1. Zr3Tl (Pm-3n, #223), point defect Bi_Tl, 1/8 substitution: PBEsol DOS near E_F (about ±0.4 eV) 1.050 states/eV per atom
2. ordered PbS0.75Se0.25(10-10) slab (R-3m, #166), 4.9 Å thin film: PBE electron affinity (EA) 3.35 eV